Pm3Yb3TlPbN2 in R-3m by r2SCAN+rVV10 (remark: 4f moments left out; the magnetic order is undecided) => largest atomic moment 0.18 μB, magnetisation 0.01 T, size of the spin polarisation at Fermi level 28 %, lead of parallel spins over the best other order -1.3 meV per magnetic atom